Simulation summary

- Ni₂Al₃ [P-3m1], Nᵢ defect, most stable site, N next to 4 Al, host Ni displaced off the lattice sites: r2SCAN minimum N-Al distance 1.84 Å, N–vacancy distance (vacancy on the nearest ideal Ni site) 1.19 Å